Computed values

Hf2W2NbN5 (Cm); DFT-PBEsol; average of the 6 shortest interatomic distances from the W site: 2.215 Å
BaO8P2W (C2/m, No. 12); DFT-PBEsol; average of the 6 shortest interatomic distances from the W site: 2.003 Å
GeO8Si2W (Pm, No. 6); DFT-PBE; average of the 6 shortest interatomic distances from the W site: 2.029 Å